First-principles data

## the aqueous cleavage of the Si-N bond of Si(NH2)3-N(SiH3)2 (a cluster model of silicon nitride) by NH2O⁻, 3 further explicit waters, etchant at 1 mol/L, associative path
ωB97M-V/C-PCM//B3LYP-D4 results
remark: this method missed its lab check; no saddle was found, so a constrained structure stands in for it
Gibbs energy of the first transition state relative to the separated reactants (Si-O forms, 25 °C): 39.2 kJ/mol

## Si-C bond rupture in the SiF3-CH2F model cluster by acid hydrolysis with H3O⁺(aq), representing a pristine or plasma-processed low-k film, 3 extra explicit H2O, [etchant] = 1 M, associative pathway
PBE0-D3(BJ)/SMD//B3LYP-D4 results
remark: this method missed its lab check; in ωB97M-V/SMD it lies below a neighboring minimum, so is no barrier from that side; probably too high, as the hydronium must stay beside the bond
Gibbs energy of the first transition state relative to the separated reactants (Si-O forms and H transfer, 25 °C): 39.7 kJ/mol